| crystal | method | remark | ΔE of dissociation at 0 K [eV] |
|---|---|---|---|
| the gas-phase dissociation LaCl2(OSiMe3)⁺ → LaCl(OSiMe3) + Cl⁺ | ωB97M-V//ωB97X-D3(BJ) | not checked against measurements | 9.39 |
| gas-phase dissociation Ti(NHMe)(NMe2)3⁻ → Ti(NHMe)(NMe2)2⁻ + NMe2 | ωB97M-V//ωB97X-D3(BJ) | not checked against measurements; a ground state's spin is unsure | 3.74 |
| the gas-phase dissociation Cr(C2H4)(CO)5⁺ → Cr(CO)5 + C2H4⁺ | ωB97M-V//ωB97X-D3(BJ) | not checked against measurements; far from the other functionals; the double hybrid and the other functionals disagree | 4.15 |
| the gas-phase dissociation MnCp(CO)(OH2)⁺ → MnCp(CO)⁺ + H2O | ωB97M-V//ωB97X-D3(BJ) | not checked against measurements | 0.97 |
| gas-phase dissociation NbF5(NHMe2)⁻ → NbF4(NHMe2)⁻ + F | ωB97M-V//ωB97X-D3(BJ) | not checked against measurements; a ground state's spin is unsure | 6.23 |
| gas-phase dissociation Mo(PMe3)⁻ (in loosely held pieces) → Mo⁻ + PMe3 | ωB97M-V//ωB97X-D3(BJ) | not checked against measurements | 0.21 |
| gas-phase dissociation SbH2(OtBu)⁻ → SbH(OtBu) + H⁻ | ωB97M-V//ωB97X-D3(BJ) | not checked against measurements | 2.01 |
| gas-phase dissociation GeMe3(NiPr2)⁺ → GeMe2(NiPr2)⁺ + CH3 | ωB97M-V//ωB97X-D3(BJ) | not checked against measurements | 1.80 |